adsorbed HI on hydroxylated alpha-Al2O3(0001), 15.3 bridging OH/nm², adsorbed as the whole molecule, 0.73 per square nanometre by r²SCAN+rVV10 (remark: at best metastable, as a reacted form is lower in r2SCAN+rVV10) -> Q_Bader(adsorbate), net -0.01 e, vacuum energy level shift on adsorption 0.06 eV
orthorhombic nickel monoboride in Cmcm, No. 63, geometry optimized at the r²SCAN level, axis convention a < c < b by r²SCAN + Boltzmann transport with a constant mean free path (remark: this method missed its lab check) -> Hall carrier concentration n_H at 295 K (from the magnitude of the mean R_H) 4.08 ×10²² cm⁻³, Hall mobility per nm of mean free path at 295 K 1.41 cm²/(V s)
titanium-doped HfO2 in the polar Pca2_1 phase, Ti on 6.25% of cation sites, unstressed, disorder represented by a single Hf30Ti2O64 quasirandom cell by DFT (LDA) (remark: not checked against measurements) -> Hill average of the bulk modulus, K_H 231 GPa, shear modulus (Voigt–Reuss–Hill average) 118 GPa
adsorbed Al(CH3)Cl on Al-terminated Al3Ti(110) by rev-vdW-DF2 -> shortest adsorbate-to-substrate Al–Ti bond distance 2.68 Å, shortest adsorbate-surface Al-Al bond length 2.84 Å, shortest adsorbate-to-substrate Cl–Al bond distance 2.38 Å, intra-adsorbate Al–C bond length 1.97 Å, intra-adsorbate C–H bond length 1.10 Å, intra-adsorbate Al–Cl bond length 2.40 Å
CH2NH(ads) → CHNH(ads) + H(ads) on Al3Sc(111) with mixed Al/Sc termination by harmonic transition-state theory on r²SCAN+rVV10//rev-vdW-DF2 (remark: the same calculation in rev-vdW-DF2 missed its lab check on barriers) -> log₁₀ of the forward rate constant k_f (s⁻¹) at 200 °C 6.5, log₁₀ of the forward rate constant k_f (s⁻¹) at 300 °C 7.6, log₁₀ of the forward rate constant k_f (s⁻¹) at 400 °C 8.4, log10 k_b (s⁻¹ per site, unit coverages) at 300 °C 8.0, log₁₀ of the surface reaction probability per collision from the gas phase at 300 °C 0.0
cubic ruthenium aluminide in Pm-3m, No. 221, self-supporting film (orientation (110), thickness 2.95 nm), 14 atomic planes, ordered array of 7.9 N adatoms per nm² on the upper surface, at 300 K, current flow in the [001] direction by RPBE on rescaled r²SCAN geometries (remark: not checked against measurements; functionals differ widely on its moments) -> width-normalized ballistic conductance 40.9 G₀/nm, Sharvin conductance per unit cross section G_Sh/A 1.06 ×10¹⁵ S/m², conductance per unit cross section relative to bulk in the ballistic limit 0.855, σ/σ_bulk (same constant τ) 0.632, fraction of the adsorbate-free film's ballistic conductance along the same lattice direction 0.906
CoCp(CO)2 adsorbed on Mo(110), with half a layer of O in threefold hollows (2×1), adsorbed as the whole molecule, 0.89 per square nanometre by r²SCAN+rVV10 (remark: not checked against measurements) -> adsorption energy E_ads (negative = exothermic) -1.93 eV
the reaction CCH2CH2CCCHCHC* → CCH2CH2C* + CCHCHC* on Ir(111) precovered with 5.8 O per nm², 1.03 nm² cell by rev-vdW-DF2 (remark: not checked against measurements; the layer rearranges into a higher form than its reference, and a lower one may exist) -> surface reaction energy ΔE, each adsorbate in its own cell -0.12 eV
CF2 adsorbed on the clean Cu2O(111) surface, adsorbed as the whole molecule, 0.81 per square nanometre by r²SCAN+rVV10 (remark: not checked against measurements; at best metastable, as a reacted form is lower in r2SCAN+rVV10) -> adsorption energy E_ads (negative = exothermic) -2.15 eV
amorphous oxide with a metal composition of In:Ga:Zn = 1:1:2, O atom (bonded to 1 In, 1 Ga and 2 Zn; 2.65 Å from the defect) at an O vacancy holding one H (charge -1; as H on metal; the missing O was bonded to 1 In, 1 Ga and 2 Zn; nearest metals In at 1.7 Å, In at 2.1 Å, Zn at 2.2 Å, Ga at 2.7 Å and Zn at 3.2 Å) by DFT-r2SCAN (remark: not checked against measurements; a learned potential made the glass; metals trap two of the electrons, and in HSE06 such forms are almost never as stable as charge +1; includes a lasting rearrangement of the glass; without the cell's charged background, about 0.2 eV higher per unit of positive charge; with the core hole its sign may differ) -> initial-state ΔBE(O 1s) vs. the O mean in the defect-free film -0.94 eV, initial-state chemical shift of the O 1s XPS binding energy from the same atom's defect-free value -0.55 eV
the aqueous cleavage of the Zn-O bond of Zn(OH)(H2O)2-OGa(OH)2(H2O) (a cluster model of an oxide of In, Ga, Zn or Sn, such as IGZO or ITO) by oxalic acid, 3 further explicit waters, etchant at 1 mol/L, a path on which the metal first binds the new group by r²SCAN-D4/SMD//B3LYP-D4 (remark: this method missed its lab check; includes the metal's uptake of water; the metal may hold too few waters; forms with a further bridge, which can be much lower, were left out) -> ΔG_RC relative to isolated reactants (T = 25 °C) -52.2 kJ/mol, Gibbs free energy change at 25 °C from the separated reactants to transition state 1 (Zn-O bond-forming step) -42.6 kJ/mol, Gibbs free energy of the first intermediate (bond intact, new non-water ligand on the metal) relative to the separated reactants at 25 °C -68.0 kJ/mol, G_rel(TS2) at 25 °C (Zn–O bond making, isolated reactants = 0) -48.5 kJ/mol, G(INT2) − G(separated reactants) at 25 °C (bond intact, new non-aqua ligand on the metal) -69.2 kJ/mol, Gibbs free energy at 25 °C of the 3rd intermediate (bond uncleaved, newly coordinated non-aqua ligand on the metal) minus that of the isolated reactants -76.4 kJ/mol
MoF6 on AlN(0001) with 75% of top Al sites capped by NH2 and 25% by NH3, adsorbed as the whole molecule, 1.00 per square nanometre by rev-vdW-DF2//r²SCAN+rVV10 (remark: not checked against measurements; the gap nearly closes, so it's sensitive to the cell and method; the slab has an unscreened polarization field) -> adsorption energy E_ads (negative = exothermic) -0.48 eV